Calculated properties

* Cd₃ZnTeSe₃ (R3m, no. 160): Stillinger-Weber (force field) G_VRH 28.77 GPa, isotropic Young's modulus in the Voigt–Reuss–Hill (VRH) scheme 73.54 GPa, Γ-point frequency of the computational cell's topmost phonon branch 290.8 cm-1, E_mix (ref. Cd₃ZnSe₄ and Cd₃ZnTe₄, both P4̄3m) 13.14 meV atom⁻¹, νH 0.278, vL (polycrystal) 4.047 km s⁻¹
* MgZnIn₄O₈ (F4̄3m, no. 216): SevenNet-0 (machine-learned potential) G_VRH 48.46 GPa, isotropic Young's modulus in the Voigt–Reuss–Hill (VRH) scheme 129.4 GPa, Γ-point frequency of the computational cell's topmost phonon branch 560.3 cm-1, E_mix (ref. MgIn₂O₄ and ZnIn₂O₄, both Fd3̄m) -0.226 meV atom⁻¹, νH 0.335, vL (polycrystal) 5.684 km s⁻¹